Compound, Space group, Theory, Density of states within about 0.2 eV of the Fermi level [states/eV per atom]
TiSi₂C₃, "P3m1, #156", DFT-LDA, 0.344